{"compound": "Ni2Si3", "space_group": "P63/mmc", "method": "DFT-r2SCAN", "nickel electric field gradient (V_zz) [×10²¹ V/m²]": -1.89, "EFG asymmetry parameter η at the Ni site": 0.00, "magnitude of C_Q(Ni) [MHz]": 7.42, "highest nuclear quadrupole resonance frequency of nickel [MHz]": 3.71}
{"compound": "Mg₈Ag₂Ga", "space_group": "Immm", "method": "DFT-r2SCAN", "silver electric field gradient (V_zz) [×10²¹ V/m²]": 1.57, "EFG asymmetry parameter η at the Ag site": 0.51, "gallium electric field gradient (V_zz) [×10²¹ V/m²]": -3.92, "EFG asymmetry parameter η at the Ga site": 0.45, "magnitude of C_Q(Ga) [MHz]": 16.2, "highest nuclear quadrupole resonance frequency of gallium [MHz]": 8.38}
{"compound": "ScTa₂Ru₅B₂", "space_group": "Cmmm", "method": "DFT-r2SCAN", "scandium electric field gradient (V_zz) [×10²¹ V/m²]": -1.89, "EFG asymmetry parameter η at the Sc site": 0.87, "magnitude of C_Q(Sc) [MHz]": 10.0, "highest nuclear quadrupole resonance frequency of scandium [MHz]": 1.98}
{"compound": "HfTe₅", "space_group": "Cmcm", "method": "r2SCAN+rVV10", "hafnium electric field gradient (V_zz) [×10²¹ V/m²]": -6.75, "EFG asymmetry parameter η at the Hf site": 0.06, "magnitude of C_Q(Hf) [MHz]": 550, "highest nuclear quadrupole resonance frequency of hafnium [MHz]": 118}
{"compound": "VMoB₃", "space_group": "Cmcm", "method": "DFT-r2SCAN", "vanadium electric field gradient (V_zz) [×10²¹ V/m²]": 1.73, "EFG asymmetry parameter η at the V site": 0.46, "magnitude of C_Q(V) [MHz]": 2.18, "highest nuclear quadrupole resonance frequency of vanadium [MHz]": 0.457, "molybdenum electric field gradient (V_zz) [×10²¹ V/m²]": -3.26, "EFG asymmetry parameter η at the Mo site": 0.22}
{"compound": "TiTa₄S₈", "space_group": "P6₃/mmc", "method": "DFT-r2SCAN", "titanium electric field gradient (V_zz) [×10²¹ V/m²]": 3.64, "EFG asymmetry parameter η at the Ti site": 0.99, "magnitude of C_Q(Ti) [MHz]": 21.8, "highest nuclear quadrupole resonance frequency of titanium [MHz]": 4.17}
{"compound": "Ca₂TeAt₂", "space_group": "P3̄m1", "method": "r2SCAN+rVV10", "calcium electric field gradient (V_zz) [×10²¹ V/m²]": -0.008, "EFG asymmetry parameter η at the Ca site": 0.03, "magnitude of C_Q(Ca) [MHz]": 0.0076, "highest nuclear quadrupole resonance frequency of calcium [MHz]": 0.0016, "tellurium electric field gradient (V_zz) [×10²¹ V/m²]": -1.19, "EFG asymmetry parameter η at the Te site": 0.00}
{"compound": "Al₂Sn₂Se₅", "space_group": "C2/m", "method": "r2SCAN+rVV10", "aluminum electric field gradient (V_zz) [×10²¹ V/m²]": -2.61, "EFG asymmetry parameter η at the Al site": 0.19, "magnitude of C_Q(Al) [MHz]": 9.24, "highest nuclear quadrupole resonance frequency of aluminum [MHz]": 2.75, "tin electric field gradient (V_zz) [×10²¹ V/m²]": -2.43, "EFG asymmetry parameter η at the Sn site": 0.42}
{"compound": "Mn₂CoRu", "space_group": "Imm2", "method": "DFT-r2SCAN", "cobalt electric field gradient (V_zz) [×10²¹ V/m²]": -1.40, "EFG asymmetry parameter η at the Co site": 0.29, "magnitude of C_Q(Co) [MHz]": 14.2, "highest nuclear quadrupole resonance frequency of cobalt [MHz]": 3.01, "ruthenium electric field gradient (V_zz) [×10²¹ V/m²]": -2.30, "EFG asymmetry parameter η at the Ru site": 0.58}
{"compound": "GdOs₂Si₂", "space_group": "I4/mmm", "method": "DFT-r2SCAN", "gadolinium electric field gradient (V_zz) [×10²¹ V/m²]": -19.9, "EFG asymmetry parameter η at the Gd site": 0.00, "magnitude of C_Q(Gd) [MHz]": 610, "highest nuclear quadrupole resonance frequency of gadolinium [MHz]": 305, "silicon electric field gradient (V_zz) [×10²¹ V/m²]": 1.95, "EFG asymmetry parameter η at the Si site": 0.00}
{"compound": "KLuPo₂", "space_group": "P6₃/mmc", "method": "r2SCAN+rVV10", "potassium electric field gradient (V_zz) [×10²¹ V/m²]": -1.15, "EFG asymmetry parameter η at the K site": 0.00, "magnitude of C_Q(K) [MHz]": 1.68, "highest nuclear quadrupole resonance frequency of potassium [MHz]": 0.839, "lutetium electric field gradient (V_zz) [×10²¹ V/m²]": -0.82, "EFG asymmetry parameter η at the Lu site": 0.00}
{"compound": "Rh₂SnSi", "space_group": "P2₁/c", "method": "DFT-r2SCAN", "tin electric field gradient (V_zz) [×10²¹ V/m²]": -10.1, "EFG asymmetry parameter η at the Sn site": 0.91, "silicon electric field gradient (V_zz) [×10²¹ V/m²]": -2.62, "EFG asymmetry parameter η at the Si site": 0.93}